Relaxed structures from a DFT study of an adatom of Mg on free-standing monolayer 2H-MoSe2

They can include metastable forms and reference structures, such as a clean host or a free molecule. Learned potentials proposed many of the starting structures, and made any amorphous part.

A slab (MgMo36Se72, charge +1, net moment 1 μB), relaxed in HSE06:
109
Lattice="19.6876 0 0 -9.8438 17.05 0 0 0 19" pbc="T T F"
Se 0 1.886 6.926
Se 3.284 1.896 6.895
Se 6.563 1.896 6.878
Se 9.844 1.896 6.87
Se 13.125 1.896 6.878
Se 16.404 1.896 6.895
Se -1.644 4.727 6.89
Se 1.644 4.727 6.89
Se 4.924 4.735 6.878
Se 8.204 4.736 6.87
Se 11.484 4.736 6.87
Se 14.764 4.735 6.878
Se -3.282 7.576 6.873
Se 0 7.57 6.878
Se 3.283 7.576 6.873
Se 6.564 7.577 6.871
Se 9.844 7.577 6.87
Se 13.124 7.577 6.871
Se -4.924 10.419 6.873
Se -1.642 10.418 6.872
Se 1.642 10.418 6.872
Se 4.924 10.419 6.873
Se 8.205 10.418 6.878
Se 11.483 10.418 6.878
Se -6.571 13.262 6.889
Se -3.288 13.265 6.878
Se 0 13.262 6.872
Se 3.288 13.265 6.878
Se 6.572 13.262 6.89
Se 9.844 13.258 6.895
Se -8.21 16.107 6.926
Se -4.928 16.11 6.889
Se -1.642 16.104 6.873
Se 1.642 16.104 6.873
Se 4.928 16.11 6.89
Se 8.21 16.107 6.926
Mo 6.568 0.002 8.53
Mo 9.844 0.001 8.523
Mo 13.12 0.002 8.531
Mo 4.93 2.846 8.537
Mo 8.206 2.844 8.523
Mo 11.482 2.844 8.523
Mo 14.758 2.846 8.537
Mo 0 5.679 8.536
Mo 3.287 5.686 8.531
Mo 6.566 5.684 8.523
Mo 9.844 5.683 8.521
Mo 13.122 5.684 8.523
Mo 16.401 5.686 8.531
Mo -1.642 8.524 8.524
Mo 1.642 8.524 8.524
Mo 4.924 8.524 8.523
Mo 8.204 8.521 8.524
Mo 11.484 8.521 8.523
Mo 14.764 8.524 8.523
Mo -3.283 11.366 8.524
Mo 0 11.366 8.521
Mo 3.283 11.366 8.524
Mo 6.562 11.36 8.531
Mo 9.844 11.357 8.537
Mo 13.126 11.36 8.531
Mo -4.925 14.21 8.536
Mo -1.641 14.21 8.524
Mo 1.641 14.21 8.524
Mo 4.926 14.21 8.536
Mo 0 0 8.583
Mo 3.294 0.014 8.555
Mo 16.394 0.014 8.555
Mo 1.66 2.845 8.555
Mo 18.028 2.846 8.555
Mo 8.209 14.19 8.555
Mo 11.479 14.19 8.555
Se 0 1.937 10.209
Se 3.309 1.91 10.204
Se 6.577 1.898 10.181
Se 9.844 1.896 10.174
Se 13.111 1.898 10.181
Se 16.379 1.91 10.205
Se 4.933 4.746 10.181
Se 8.207 4.738 10.174
Se 11.481 4.738 10.174
Se 14.755 4.746 10.181
Se -1.652 4.757 10.19
Se 1.652 4.756 10.19
Se -3.284 7.584 10.177
Se 0 7.583 10.177
Se 3.285 7.584 10.177
Se 6.564 7.577 10.174
Se 9.844 7.573 10.174
Se 13.124 7.577 10.174
Se -4.918 10.413 10.176
Se -1.64 10.42 10.173
Se 1.64 10.42 10.173
Se 4.918 10.413 10.177
Se 8.2 10.405 10.181
Se 11.488 10.405 10.181
Se -6.55 13.241 10.19
Se 6.55 13.241 10.19
Se 9.844 13.229 10.204
Se -3.276 13.258 10.177
Se 0 13.26 10.173
Se 3.277 13.258 10.177
Se -8.166 16.081 10.209
Se -4.898 16.102 10.19
Se -1.633 16.102 10.176
Se 1.633 16.102 10.177
Se 4.898 16.102 10.19
Se 8.166 16.081 10.21
Mg 0 0.001 12.13

A slab (MgMo36Se72, charge +1, net moment 1 μB), relaxed in HSE06:
109
Lattice="19.6876 0 0 -9.8438 17.05 0 0 0 19" pbc="T T F"
Se 3.285 1.893 6.849
Se 6.564 1.895 6.837
Se 9.844 1.895 6.832
Se 13.125 1.895 6.838
Se 16.403 1.892 6.85
Se -1.641 4.729 6.844
Se 1.641 4.73 6.844
Se 4.923 4.736 6.836
Se 8.204 4.735 6.832
Se 11.484 4.736 6.832
Se 14.765 4.736 6.836
Se -3.282 7.577 6.837
Se 0 7.575 6.837
Se 3.282 7.577 6.836
Se 6.564 7.577 6.836
Se 9.844 7.576 6.837
Se 13.124 7.577 6.836
Se -4.928 10.422 6.844
Se -1.643 10.421 6.837
Se 1.643 10.421 6.837
Se 4.928 10.422 6.844
Se 8.207 10.417 6.849
Se 11.481 10.417 6.85
Se -3.287 13.265 6.844
Se 0 13.262 6.836
Se 3.287 13.265 6.844
Se -4.922 16.107 6.85
Se -1.64 16.104 6.836
Se 1.641 16.104 6.836
Se 4.922 16.107 6.85
Se 0 1.884 6.862
Se -6.571 13.266 6.862
Se 6.572 13.266 6.862
Se 9.844 13.259 6.881
Se -8.202 16.103 6.881
Se 8.202 16.103 6.881
Mo 0 0.007 8.529
Mo 3.3 0.012 8.51
Mo 6.569 0.003 8.493
Mo 9.844 0.002 8.485
Mo 13.119 0.002 8.493
Mo 16.388 0.011 8.511
Mo 1.645 2.84 8.504
Mo 4.928 2.846 8.493
Mo 8.206 2.843 8.485
Mo 11.483 2.843 8.485
Mo 14.76 2.846 8.493
Mo 18.043 2.84 8.504
Mo 0 5.681 8.491
Mo 3.284 5.683 8.489
Mo 6.565 5.682 8.485
Mo 9.844 5.681 8.485
Mo 13.123 5.682 8.486
Mo 16.404 5.683 8.489
Mo -1.641 8.524 8.487
Mo 1.641 8.524 8.486
Mo 4.924 8.523 8.489
Mo 8.202 8.517 8.493
Mo 11.485 8.518 8.493
Mo 14.765 8.523 8.489
Mo 9.844 11.344 8.51
Mo -3.283 11.367 8.491
Mo 0 11.367 8.487
Mo 3.283 11.367 8.491
Mo 6.566 11.363 8.503
Mo 13.122 11.364 8.504
Mo -8.197 14.205 8.53
Mo -4.921 14.212 8.504
Mo -1.639 14.21 8.489
Mo 1.64 14.21 8.489
Mo 4.921 14.212 8.504
Mo 8.198 14.205 8.529
Se 6.572 1.9 10.141
Se 9.844 1.896 10.136
Se 13.116 1.9 10.141
Se -1.644 4.744 10.144
Se 1.644 4.744 10.144
Se 4.928 4.742 10.14
Se 8.205 4.735 10.136
Se 11.483 4.735 10.136
Se 14.76 4.742 10.14
Se -3.28 7.578 10.139
Se 0 7.58 10.138
Se 3.281 7.578 10.138
Se 6.56 7.57 10.14
Se 9.844 7.566 10.141
Se 13.128 7.57 10.14
Se -4.916 10.412 10.144
Se -1.639 10.418 10.138
Se 1.639 10.418 10.138
Se 4.916 10.412 10.144
Se -3.272 13.26 10.144
Se 0 13.26 10.139
Se 3.273 13.26 10.144
Se -1.633 16.104 10.14
Se 1.633 16.104 10.14
Se 0.001 1.917 10.164
Se 3.299 1.915 10.154
Se 16.39 1.914 10.154
Se 8.195 10.394 10.154
Se 11.493 10.395 10.154
Se -6.543 13.249 10.164
Se 6.543 13.249 10.163
Se 9.844 13.236 10.168
Se -8.181 16.116 10.168
Se -4.897 16.108 10.153
Se 4.897 16.107 10.154
Se 8.182 16.115 10.168
Mg 9.845 15.152 12.168

A slab (MgMo36Se72), relaxed in HSE06:
109
Lattice="19.6876 0 0 -9.8438 17.05 0 0 0 19" pbc="T T F"
Se 0 1.881 6.535
Se 3.28 1.894 6.516
Se 6.562 1.894 6.51
Se 9.844 1.893 6.507
Se 13.126 1.894 6.51
Se 16.409 1.894 6.516
Se -1.639 4.731 6.519
Se 1.639 4.731 6.519
Se 4.92 4.737 6.511
Se 8.203 4.737 6.507
Se 11.486 4.737 6.507
Se 14.768 4.737 6.511
Se -3.28 7.578 6.514
Se 0 7.576 6.516
Se 3.281 7.578 6.514
Se 6.561 7.579 6.511
Se 9.844 7.579 6.51
Se 13.127 7.579 6.511
Se -4.925 10.423 6.519
Se -1.642 10.42 6.516
Se 1.642 10.42 6.516
Se 4.926 10.423 6.519
Se 8.203 10.421 6.516
Se 11.486 10.421 6.516
Se -6.574 13.268 6.535
Se -3.286 13.262 6.519
Se 0 13.26 6.514
Se 3.287 13.262 6.519
Se 6.575 13.268 6.535
Se 9.844 13.27 6.54
Se -8.211 16.098 6.54
Se -4.923 16.101 6.516
Se -1.641 16.101 6.511
Se 1.641 16.101 6.511
Se 4.923 16.101 6.516
Se 8.212 16.098 6.54
Mo 3.289 0.004 8.165
Mo 6.566 0.001 8.162
Mo 9.844 0 8.159
Mo 13.123 0.001 8.162
Mo 16.399 0.004 8.165
Mo 1.644 2.84 8.174
Mo 4.924 2.844 8.162
Mo 8.204 2.842 8.157
Mo 11.484 2.842 8.157
Mo 14.764 2.844 8.162
Mo 18.045 2.84 8.173
Mo -3.281 5.683 8.164
Mo 0 5.683 8.168
Mo 3.282 5.683 8.164
Mo 6.563 5.683 8.159
Mo 9.844 5.682 8.157
Mo 13.125 5.683 8.159
Mo -4.922 8.525 8.164
Mo -1.64 8.525 8.165
Mo 1.641 8.525 8.165
Mo 4.922 8.525 8.164
Mo 8.203 8.522 8.162
Mo 11.486 8.522 8.162
Mo -3.282 11.367 8.168
Mo 0 11.367 8.165
Mo 3.282 11.367 8.168
Mo 6.566 11.365 8.173
Mo 9.844 11.358 8.165
Mo 13.122 11.365 8.174
Mo -8.206 14.21 8.201
Mo -4.922 14.212 8.174
Mo -1.64 14.209 8.164
Mo 1.641 14.209 8.164
Mo 4.922 14.212 8.173
Mo 8.206 14.209 8.201
Mo -9.843 17.047 8.201
Se 0 1.907 9.835
Se 3.291 1.899 9.819
Se 6.567 1.897 9.81
Se 9.844 1.896 9.808
Se 13.121 1.897 9.809
Se 16.397 1.899 9.819
Se -1.643 4.739 9.818
Se 1.643 4.739 9.818
Se 4.925 4.737 9.812
Se 8.205 4.735 9.808
Se 11.484 4.735 9.808
Se 14.763 4.737 9.812
Se -3.282 7.577 9.814
Se 0 7.578 9.816
Se 3.282 7.577 9.814
Se 6.563 7.575 9.812
Se 9.844 7.573 9.809
Se 13.125 7.574 9.812
Se -4.921 10.416 9.818
Se -1.64 10.419 9.816
Se 1.64 10.419 9.816
Se 4.921 10.416 9.818
Se 8.205 10.409 9.819
Se 11.484 10.408 9.819
Se 9.844 13.243 9.844
Se -6.552 13.255 9.835
Se -3.277 13.262 9.818
Se 0 13.262 9.814
Se 3.278 13.262 9.818
Se 6.552 13.255 9.835
Se -8.188 16.111 9.844
Se -4.913 16.109 9.819
Se -1.638 16.105 9.812
Se 1.638 16.105 9.812
Se 4.914 16.109 9.819
Se 8.188 16.111 9.843
Mg 9.837 15.16 12.493

A slab (MgMo36Se72, net moment 2 μB), relaxed in HSE06:
109
Lattice="19.6876 0 0 -9.8438 17.05 0 0 0 19" pbc="T T F"
Se 3.289 1.899 6.927
Se 6.565 1.894 6.913
Se 9.844 1.895 6.905
Se 13.122 1.894 6.913
Se 16.399 1.899 6.927
Se -1.645 4.734 6.922
Se 1.645 4.734 6.922
Se 4.923 4.738 6.913
Se 8.204 4.736 6.903
Se 11.484 4.736 6.903
Se 14.764 4.738 6.913
Se -3.281 7.579 6.905
Se 0 7.575 6.911
Se 3.281 7.579 6.905
Se 6.563 7.577 6.905
Se 9.844 7.577 6.903
Se 13.124 7.577 6.904
Se -4.921 10.418 6.905
Se -1.641 10.419 6.903
Se 1.64 10.419 6.904
Se 4.92 10.418 6.905
Se 8.201 10.416 6.913
Se 11.486 10.416 6.913
Se -6.567 13.258 6.922
Se -3.284 13.262 6.911
Se 0 13.261 6.903
Se 3.284 13.262 6.911
Se 6.566 13.257 6.922
Se 9.843 13.251 6.927
Se -4.922 16.108 6.922
Se -1.639 16.102 6.905
Se 1.639 16.101 6.905
Se 4.921 16.107 6.922
Se 0 1.897 6.966
Se -8.203 16.102 6.967
Se 8.201 16.101 6.966
Mo -0.002 0.001 8.609
Mo 3.316 0.024 8.587
Mo 9.844 -0.001 8.554
Mo 16.371 0.024 8.587
Mo 4.932 2.847 8.569
Mo 8.207 2.844 8.556
Mo 11.48 2.844 8.555
Mo 14.755 2.847 8.569
Mo 1.679 2.86 8.587
Mo 18.009 2.86 8.587
Mo -3.285 5.695 8.563
Mo 0 5.686 8.568
Mo 3.284 5.695 8.563
Mo 6.567 5.685 8.556
Mo 9.844 5.683 8.553
Mo 13.12 5.685 8.555
Mo -4.922 8.525 8.554
Mo -1.642 8.528 8.555
Mo 1.642 8.528 8.556
Mo 4.921 8.525 8.555
Mo 8.203 8.519 8.555
Mo 11.484 8.519 8.555
Mo -6.554 11.357 8.562
Mo -3.28 11.363 8.555
Mo 0 11.366 8.553
Mo 3.279 11.364 8.556
Mo 6.553 11.357 8.563
Mo 9.844 11.354 8.569
Mo -4.92 14.207 8.568
Mo -1.637 14.208 8.555
Mo 1.637 14.208 8.555
Mo 4.919 14.206 8.568
Mo 8.206 14.165 8.587
Mo 11.48 14.164 8.587
Mo -3.27 17.046 8.562
Mo 3.269 17.047 8.562
Se 3.312 1.912 10.237
Se 6.579 1.896 10.21
Se 9.844 1.895 10.204
Se 13.108 1.896 10.21
Se 16.375 1.913 10.237
Se 0 1.95 10.229
Se 4.931 4.749 10.21
Se 8.206 4.738 10.204
Se 11.481 4.738 10.204
Se 14.756 4.749 10.21
Se -1.654 4.763 10.221
Se 1.653 4.764 10.221
Se -3.283 7.588 10.208
Se 0 7.587 10.207
Se 3.283 7.588 10.208
Se 6.563 7.577 10.204
Se 9.844 7.573 10.204
Se 13.124 7.577 10.204
Se -4.914 10.412 10.208
Se -1.639 10.42 10.204
Se 1.638 10.42 10.205
Se 4.913 10.412 10.208
Se 8.196 10.404 10.21
Se 11.491 10.404 10.21
Se -6.546 13.236 10.221
Se 6.545 13.236 10.221
Se 9.843 13.224 10.237
Se -3.273 13.256 10.207
Se 0 13.258 10.205
Se 3.272 13.256 10.207
Se -8.156 16.074 10.228
Se -4.892 16.1 10.221
Se -1.631 16.099 10.208
Se 1.63 16.099 10.208
Se 4.892 16.1 10.221
Se 8.155 16.075 10.229
Mg 0.002 -0.001 12.097

A slab (MgMo36Se72, charge -1, net moment 1 μB), relaxed in r2SCAN+rVV10:
109
Lattice="19.822 0 0 -9.911 17.1663 0 0 0 19" pbc="T T F"
Se -0.001 1.888 6.798
Se 3.303 1.906 6.771
Se 6.605 1.907 6.757
Se 9.91 1.905 6.752
Se 13.215 1.907 6.757
Se 16.517 1.907 6.771
Se -1.653 4.756 6.769
Se 1.65 4.756 6.769
Se 4.954 4.766 6.756
Se 8.258 4.767 6.751
Se 11.561 4.767 6.751
Se 14.865 4.766 6.757
Se -3.305 7.626 6.756
Se -0.001 7.621 6.759
Se 3.302 7.626 6.756
Se 6.605 7.629 6.752
Se 9.91 7.628 6.751
Se 13.215 7.629 6.752
Se -4.958 10.491 6.756
Se -1.654 10.489 6.756
Se 1.651 10.489 6.756
Se 4.956 10.491 6.756
Se 8.259 10.49 6.757
Se 11.56 10.49 6.757
Se -6.618 13.356 6.769
Se -3.311 13.354 6.76
Se -0.001 13.351 6.756
Se 3.309 13.354 6.76
Se 6.615 13.356 6.769
Se 9.91 13.35 6.771
Se -8.275 16.22 6.798
Se -4.967 16.216 6.769
Se -1.655 16.212 6.756
Se 1.652 16.212 6.756
Se 4.964 16.217 6.769
Se 8.273 16.22 6.798
Mo 3.306 0.012 8.432
Mo 6.609 0.001 8.415
Mo 9.91 0 8.409
Mo 13.211 0.001 8.415
Mo 16.513 0.013 8.432
Mo 1.664 2.856 8.432
Mo 4.962 2.864 8.416
Mo 8.26 2.86 8.408
Mo 11.559 2.86 8.408
Mo 14.858 2.864 8.416
Mo 18.155 2.856 8.432
Mo -0.001 5.718 8.421
Mo 3.306 5.722 8.414
Mo 6.608 5.723 8.407
Mo 9.91 5.721 8.405
Mo 13.212 5.723 8.408
Mo 16.514 5.722 8.415
Mo -1.653 8.581 8.411
Mo 1.65 8.581 8.411
Mo 4.955 8.582 8.409
Mo 8.257 8.58 8.408
Mo 11.562 8.58 8.408
Mo 14.865 8.582 8.409
Mo -3.306 11.444 8.411
Mo -0.001 11.443 8.41
Mo 3.303 11.444 8.411
Mo 6.607 11.44 8.415
Mo 9.91 11.435 8.416
Mo 13.212 11.44 8.415
Mo -4.96 14.306 8.421
Mo -1.654 14.304 8.411
Mo 1.651 14.304 8.411
Mo 4.957 14.306 8.421
Mo 8.268 14.293 8.432
Mo 11.552 14.294 8.432
Mo -0.001 -0.001 8.475
Se -0.001 1.933 10.115
Se 3.325 1.919 10.093
Se 6.614 1.91 10.068
Se 9.91 1.907 10.064
Se 13.205 1.91 10.068
Se 16.495 1.919 10.093
Se -1.659 4.778 10.077
Se 1.656 4.778 10.077
Se 4.962 4.772 10.068
Se 8.26 4.769 10.061
Se 11.559 4.769 10.061
Se 14.858 4.772 10.068
Se -3.307 7.631 10.066
Se -0.001 7.63 10.068
Se 3.305 7.631 10.066
Se 6.606 7.628 10.063
Se 9.909 7.625 10.061
Se 13.213 7.628 10.064
Se -4.955 10.486 10.066
Se -1.652 10.49 10.065
Se 1.65 10.49 10.065
Se 4.953 10.486 10.066
Se 8.257 10.48 10.068
Se 11.562 10.48 10.068
Se -6.602 13.34 10.077
Se -3.303 13.349 10.069
Se -0.001 13.349 10.065
Se 3.301 13.349 10.068
Se 6.6 13.34 10.077
Se 9.91 13.325 10.093
Se -8.237 16.198 10.115
Se -4.945 16.211 10.077
Se -1.649 16.212 10.066
Se 1.647 16.212 10.066
Se 4.942 16.211 10.077
Se 8.234 16.198 10.114
Mg 0 0 12.249

A slab (MgMo36Se72, charge -1, net moment 1 μB), relaxed in r2SCAN+rVV10:
109
Lattice="19.822 0 0 -9.911 17.1663 0 0 0 19" pbc="T T F"
Se 3.303 1.907 6.727
Se 6.606 1.906 6.718
Se 9.912 1.905 6.714
Se 13.217 1.906 6.718
Se 16.52 1.907 6.727
Se -1.649 4.761 6.731
Se 1.649 4.761 6.731
Se 4.954 4.768 6.719
Se 8.259 4.768 6.714
Se 11.564 4.768 6.714
Se 14.869 4.768 6.719
Se -3.303 7.63 6.725
Se 0 7.626 6.728
Se 3.303 7.63 6.725
Se 6.605 7.63 6.719
Se 9.911 7.629 6.718
Se 13.218 7.63 6.72
Se -4.96 10.495 6.732
Se -1.653 10.491 6.728
Se 1.653 10.491 6.728
Se 4.961 10.494 6.732
Se 8.259 10.49 6.726
Se 11.564 10.49 6.727
Se 0.001 13.349 6.725
Se -3.311 13.353 6.732
Se 3.312 13.352 6.732
Se -4.956 16.21 6.727
Se -1.651 16.21 6.72
Se 1.652 16.21 6.72
Se 4.957 16.21 6.726
Se 0 1.888 6.753
Se -6.622 13.36 6.754
Se 6.623 13.359 6.754
Se 9.912 13.359 6.763
Se -8.269 16.206 6.761
Se 8.269 16.207 6.761
Mo 3.318 0.007 8.38
Mo 6.611 0.001 8.376
Mo 9.911 0 8.372
Mo 13.211 0 8.376
Mo 16.504 0.007 8.38
Mo 1.657 2.857 8.392
Mo 4.959 2.864 8.376
Mo 8.261 2.861 8.369
Mo 11.562 2.861 8.369
Mo 14.864 2.864 8.376
Mo 18.166 2.858 8.393
Mo -3.304 5.721 8.379
Mo 0 5.721 8.385
Mo 3.305 5.721 8.379
Mo 6.609 5.72 8.372
Mo 9.911 5.719 8.369
Mo 13.214 5.721 8.372
Mo -4.956 8.581 8.379
Mo -1.651 8.583 8.381
Mo 1.652 8.582 8.381
Mo 4.956 8.581 8.379
Mo 8.258 8.578 8.376
Mo 11.565 8.577 8.376
Mo -3.304 11.444 8.385
Mo 0 11.443 8.381
Mo 3.304 11.443 8.385
Mo 6.614 11.439 8.393
Mo 9.911 11.424 8.38
Mo 13.209 11.439 8.393
Mo -8.261 14.307 8.43
Mo -4.955 14.311 8.392
Mo -1.651 14.306 8.379
Mo 1.652 14.305 8.379
Mo 4.956 14.311 8.392
Mo 8.262 14.307 8.43
Mo -9.91 17.162 8.429
Se 3.32 1.915 10.042
Se 6.613 1.911 10.027
Se 9.911 1.908 10.025
Se 13.21 1.911 10.027
Se 16.503 1.915 10.042
Se -1.655 4.772 10.039
Se 1.655 4.771 10.039
Se 4.961 4.769 10.031
Se 8.262 4.766 10.025
Se 11.561 4.766 10.025
Se 14.862 4.769 10.031
Se -3.305 7.628 10.034
Se 0 7.629 10.037
Se 3.305 7.628 10.034
Se 6.607 7.623 10.031
Se 9.911 7.62 10.027
Se 13.215 7.623 10.031
Se -4.954 10.484 10.039
Se -1.65 10.49 10.037
Se 1.65 10.489 10.037
Se 4.954 10.484 10.039
Se 8.261 10.472 10.043
Se 11.562 10.472 10.043
Se -3.299 13.353 10.039
Se 0.001 13.352 10.034
Se 3.3 13.352 10.039
Se -4.941 16.221 10.042
Se -1.647 16.215 10.031
Se 1.648 16.215 10.031
Se 4.942 16.22 10.042
Se 0 1.924 10.063
Se -6.591 13.342 10.063
Se 6.592 13.342 10.063
Se 9.912 13.323 10.076
Se -8.237 16.225 10.078
Se 8.238 16.225 10.078
Mg 9.911 15.257 12.286

A slab (MgMo36Se72, charge -1, net moment 1 μB), relaxed in r2SCAN+rVV10:
109
Lattice="19.822 0 0 -9.911 17.1663 0 0 0 19" pbc="T T F"
Se 3.303 1.907 6.728
Se 6.608 1.907 6.72
Se 9.911 1.906 6.716
Se 13.215 1.906 6.72
Se 16.52 1.908 6.728
Se -1.649 4.76 6.733
Se 1.65 4.761 6.733
Se 4.953 4.77 6.721
Se 8.259 4.768 6.716
Se 11.565 4.769 6.716
Se 14.869 4.77 6.721
Se -3.301 7.63 6.726
Se 0 7.628 6.728
Se 3.303 7.63 6.726
Se 6.606 7.63 6.721
Se 9.911 7.63 6.72
Se 13.217 7.63 6.721
Se -4.96 10.496 6.733
Se -1.653 10.49 6.728
Se 1.655 10.492 6.728
Se 4.96 10.496 6.733
Se 8.259 10.49 6.729
Se 11.565 10.491 6.728
Se 0 13.35 6.726
Se -3.31 13.353 6.733
Se 3.311 13.352 6.733
Se -4.955 16.212 6.728
Se -1.651 16.209 6.721
Se 1.652 16.21 6.721
Se 4.955 16.212 6.729
Se 0 1.889 6.755
Se -6.623 13.36 6.755
Se 6.624 13.361 6.755
Se 9.91 13.362 6.763
Se -8.267 16.208 6.765
Se 8.268 16.206 6.763
Mo 3.32 0.009 8.381
Mo 6.613 0 8.378
Mo 9.911 0.001 8.374
Mo 13.21 0 8.378
Mo 16.505 0.008 8.381
Mo 1.659 2.858 8.394
Mo 4.959 2.865 8.378
Mo 8.262 2.862 8.371
Mo 11.561 2.862 8.371
Mo 14.864 2.864 8.378
Mo 18.165 2.857 8.394
Mo -3.304 5.722 8.38
Mo 0 5.722 8.386
Mo 3.305 5.722 8.38
Mo 6.608 5.721 8.374
Mo 9.911 5.72 8.371
Mo 13.214 5.721 8.374
Mo -4.955 8.582 8.38
Mo -1.651 8.583 8.382
Mo 1.652 8.583 8.382
Mo 4.957 8.582 8.38
Mo 8.258 8.578 8.378
Mo 11.565 8.579 8.377
Mo -3.303 11.443 8.386
Mo 0.001 11.443 8.382
Mo 3.305 11.444 8.386
Mo 6.613 11.441 8.394
Mo 9.912 11.427 8.381
Mo 13.209 11.44 8.394
Mo -4.955 14.312 8.394
Mo -1.651 14.305 8.38
Mo 1.652 14.306 8.38
Mo 4.956 14.311 8.394
Mo 8.262 14.307 8.431
Mo 11.56 14.305 8.431
Mo 9.91 17.162 8.432
Se 3.32 1.915 10.044
Se 6.615 1.911 10.029
Se 9.911 1.91 10.027
Se 13.208 1.91 10.029
Se 16.504 1.916 10.044
Se -1.655 4.771 10.04
Se 1.656 4.772 10.04
Se 4.96 4.771 10.033
Se 8.262 4.766 10.027
Se 11.562 4.767 10.027
Se 14.862 4.771 10.032
Se -3.303 7.629 10.035
Se 0 7.631 10.038
Se 3.305 7.628 10.035
Se 6.608 7.624 10.033
Se 9.911 7.622 10.029
Se 13.215 7.624 10.032
Se -4.954 10.485 10.04
Se -1.65 10.489 10.038
Se 1.652 10.49 10.038
Se 4.954 10.485 10.04
Se 8.261 10.472 10.043
Se 11.563 10.473 10.044
Se -3.298 13.353 10.04
Se 0 13.352 10.035
Se 3.299 13.352 10.041
Se -4.94 16.222 10.044
Se -1.647 16.214 10.033
Se 1.648 16.215 10.033
Se 4.941 16.222 10.044
Se 0 1.926 10.065
Se -6.591 13.342 10.065
Se 6.592 13.342 10.065
Se 9.91 13.325 10.079
Se -8.236 16.226 10.078
Se 8.237 16.224 10.08
Mg 9.917 15.259 12.284

A slab (MgMo36Se72, charge -1, net moment 3 μB), relaxed in r2SCAN+rVV10:
109
Lattice="19.822 0 0 -9.911 17.1663 0 0 0 19" pbc="T T F"
Se 6.609 1.908 6.948
Se 9.91 1.907 6.94
Se 13.211 1.908 6.948
Se 4.958 4.768 6.949
Se 8.259 4.767 6.94
Se 11.561 4.767 6.94
Se 14.863 4.767 6.949
Se -3.305 7.629 6.942
Se -0.001 7.625 6.945
Se 3.303 7.629 6.942
Se 6.607 7.628 6.939
Se 9.91 7.627 6.939
Se 13.213 7.628 6.939
Se -4.956 10.488 6.943
Se -1.653 10.489 6.94
Se 1.651 10.489 6.94
Se 4.954 10.488 6.943
Se 8.259 10.486 6.949
Se 11.561 10.486 6.949
Se -3.307 13.352 6.946
Se -0.001 13.35 6.94
Se 3.306 13.352 6.946
Se -1.653 16.212 6.943
Se 1.651 16.212 6.943
Se -0.001 1.903 7.006
Se 3.31 1.911 6.964
Se 16.51 1.911 6.964
Se -1.656 4.764 6.961
Se 1.654 4.763 6.961
Se -6.612 13.348 6.96
Se 6.61 13.349 6.96
Se 9.91 13.341 6.965
Se -8.263 16.212 7.009
Se -4.959 16.216 6.962
Se 4.957 16.216 6.962
Se 8.262 16.213 7.009
Mo 3.329 0.026 8.63
Mo 6.617 0.003 8.604
Mo 9.91 0.001 8.595
Mo 13.203 0.003 8.604
Mo 16.49 0.025 8.63
Mo 1.684 2.871 8.629
Mo 4.967 2.865 8.611
Mo 8.263 2.861 8.596
Mo 11.557 2.861 8.596
Mo 14.853 2.865 8.611
Mo 18.136 2.872 8.629
Mo -0.001 5.727 8.609
Mo 3.31 5.73 8.603
Mo 6.611 5.725 8.596
Mo 9.91 5.721 8.593
Mo 13.209 5.725 8.596
Mo 16.511 5.73 8.603
Mo -1.652 8.583 8.596
Mo 1.65 8.583 8.596
Mo 4.956 8.58 8.595
Mo 8.258 8.575 8.596
Mo 11.562 8.575 8.596
Mo 14.864 8.58 8.595
Mo -3.302 11.443 8.596
Mo -0.001 11.443 8.593
Mo 3.3 11.443 8.596
Mo 6.603 11.433 8.604
Mo 9.91 11.43 8.611
Mo 13.218 11.434 8.604
Mo -4.952 14.299 8.61
Mo -1.651 14.301 8.596
Mo 1.65 14.301 8.596
Mo 4.95 14.299 8.61
Mo 8.263 14.264 8.63
Mo 11.557 14.264 8.63
Mo 0 0.003 8.662
Se 8.262 4.769 10.249
Se 11.558 4.769 10.249
Se 9.91 7.623 10.25
Se -1.65 10.49 10.249
Se 1.649 10.49 10.249
Se -0.001 13.347 10.249
Se 3.335 1.926 10.285
Se 6.624 1.91 10.258
Se 9.91 1.907 10.251
Se 13.196 1.91 10.258
Se 16.485 1.926 10.285
Se -0.001 1.97 10.281
Se -1.665 4.795 10.265
Se 1.663 4.795 10.265
Se 4.966 4.78 10.256
Se 14.854 4.78 10.256
Se -3.307 7.638 10.252
Se -0.001 7.638 10.254
Se 3.305 7.638 10.252
Se 6.607 7.628 10.251
Se 13.213 7.628 10.25
Se -4.949 10.482 10.252
Se 4.947 10.482 10.252
Se 8.253 10.472 10.257
Se 11.567 10.472 10.256
Se -6.589 13.324 10.267
Se -3.295 13.345 10.255
Se 3.294 13.345 10.255
Se 6.588 13.324 10.267
Se 9.91 13.312 10.285
Se -8.206 16.179 10.28
Se -4.927 16.208 10.265
Se -1.644 16.209 10.252
Se 1.642 16.209 10.252
Se 4.925 16.209 10.266
Se 8.205 16.179 10.281
Mg 0.002 0.002 12.061
